YCoNi (Imma) | r²SCAN | net moment: 0.00 μB per atom
LiBC₄N₄ (P4̄3m) | HSE | net moment: 0.00 μB per atom